formula	theory	remark	activation energy (Ea) relative to the adsorbed reactant state [eV]
CCHC(CC)CHCHCC* → CCHCCHCHCC* + C2* on Ru(0001)	r2SCAN+rVV10//rev-vdW-DF2	the same calculation in rev-vdW-DF2 missed its lab check	1.43
formation of AlH₂* and N(CH₃)₃* from AlH₂(N(CH₃)₃)* on the (111)-oriented Rh surface	optB88-vdW//rev-vdW-DF2	the same calculation in rev-vdW-DF2 missed its lab check	1.07
SiH₂F(ads) → SiH₂(ads) + F(ads) on Si-terminated Mo₃Si(110)	optB88-vdW//rev-vdW-DF2	the same calculation in rev-vdW-DF2 missed its lab check	0.40
C₂H₄* -> CH₂CH* + H* on γ-TiAl(110) with Al termination	RPBE//rev-vdW-DF2	the reactant is unbound in this method, so this means little	0.44